Within ωB97X-D3(BJ), the transition state for the gas-phase protolysis reaction WH2Cl3 + H2 → WH3Cl2 + HCl (reaction path with spin multiplicity 2) is found to have a length of the forming H–Cl bond of 1.44 Å and a Mayer's bond order for the nascent hydrogen-chlorine bond of 0.59. the reactant complex of the gas-phase protolysis TaCl5 + CH3CH2OH → Ta(CH3CH2O)Cl4 + HCl (singlet) was studied in ωB97X-D3(BJ), where its r_H–Cl (bond formed during the reaction) equals 2.57 Å and its Mayer bond order of the new H–Cl bond made by the reaction equals 0.00. Within ωB97X-D3(BJ), the transition state for the gas-phase protolysis reaction NbHCl4 + H2 → NbH2Cl3 + HCl (on the singlet surface) is found to have a length of the forming H–Cl bond of 1.42 Å and a Mayer's bond order for the nascent hydrogen-chlorine bond of 0.62. Within ωB97X-D3(BJ), the transition state for the gas-phase protolysis reaction MoCl5 + HBr → MoBrCl4 + HCl (reaction path with spin multiplicity 2) is found to have a length of the forming H–Cl bond of 1.63 Å and a Mayer's bond order for the nascent hydrogen-chlorine bond of 0.37. an intermediate of the gas-phase protolysis MoCp2Cl2 + N2H4 → Mo(NH2NH)Cp2Cl + HCl (S = 0, reacting bonds present: only the original H-N and the newly formed Mo-N) was studied in ωB97X-D3(BJ), where its r_H–Cl (bond formed during the reaction) equals 1.96 Å and its Mayer bond order of the new H–Cl bond made by the reaction equals 0.34. Within ωB97X-D3(BJ), the transition state for the gas-phase protolysis reaction Nb(CH3O)2Cl3 + CH3OH → Nb(CH3O)3Cl2 + HCl (on the singlet surface) is found to have a length of the forming H–Cl bond of 1.39 Å and a Mayer's bond order for the nascent hydrogen-chlorine bond of 0.73. the transition state for the gas-phase protolysis reaction Nb(OH)Cl4 + H2O → Nb(OH)2Cl3 + HCl (on the singlet surface) was studied in ωB97X-D3(BJ), where its length of the forming H–Cl bond equals 1.42 Å and its Mayer's bond order for the nascent hydrogen-chlorine bond equals 0.68. the transition state of the gas-phase protolysis SnCl2 + CH3C(O)OH → Sn(CH3C(O)O)Cl + HCl (on the singlet surface) was studied in ωB97X-D3(BJ), where its length of the forming H–Cl bond equals 1.31 Å and its Mayer's bond order for the nascent hydrogen-chlorine bond equals 0.88. Within ωB97X-D3(BJ), the reactant complex of the gas-phase protolysis Ti(CH3)Cl3 + CH3OH → Ti(CH3O)(CH3)Cl2 + HCl (singlet) is found to have a r_H–Cl (bond formed during the reaction) of 2.47 Å and a Mayer bond order of the new H–Cl bond made by the reaction of 0.04.